Simulation summary

Within r2SCAN meta-GGA, an O atom (bonded to 1 In, 1 Ga and 1 Zn; to 2 In and 1 Ga without the defect; 2.49 Å from the defect) at interstitial H (charge -1; as H on metal; nearest metals In at 1.8 Å, In at 1.8 Å, Ga at 2.7 Å, Ga at 3.1 Å and In at 3.2 Å) in amorphous InGaZnO4 (remark: such values missed their lab check; a learned potential made the glass; usually not the lowest form at this charge) is found to have a C_Q(¹⁷O) of 4.45 MHz and an asymmetry parameter of the nuclear quadrupole interaction of 0.73.